When C10H8Br2CdI2N2 (P21/c) is calculated with r²SCAN+rVV10, the electron effective mass along a direction 17° from [100] is 5.1 m_0, the electron effective mass at 17° from the normal to the ab plane is 7.9 m_0 and the b-axis electron effective mass is 27 m_0.